Computed values

Within HSE06-D3(BJ) on r2SCAN+rVV10 geometries, one N2 molecule on free-standing monolayer 1H-MoS2 with a through-sheet S divacancy formed by the nearest top and bottom S vacancies (chemisorbed) (remark: one such state, which may not be the lowest) is found to have a calculated HOMO–LUMO gap at the Γ point in a periodic sheet of 79 atoms of 1.97 eV.
one CO2 molecule on a free-standing h-BN sheet one atomic layer thick with a hole made by removing 16 atoms in four pyrene-fused rings, its 10 edge atoms each bearing a single H (at the saddle point for crossing the sheet, with one of the relaxed defect's two inequivalent sides defined as upper) was studied in HSE06-D3(BJ) on r2SCAN+rVV10 geometries, where its calculated HOMO–LUMO gap at the Γ point in a periodic sheet of 122 atoms equals 5.63 eV.
one B atom on free-standing monolayer h-BN with a 21.8° tilt boundary of pentagons and heptagons, with B-B bonds (the relaxed defect's two sides differ, and one is called the upper, where it lands from below) was studied in HSE06-D3(BJ) on r2SCAN+rVV10 geometries (remark: bonds of the sheet break open; the gap may be that of the cell's other boundary), where its calculated HOMO–LUMO gap at the Γ point in a periodic sheet of 96 atoms equals 2.41 eV.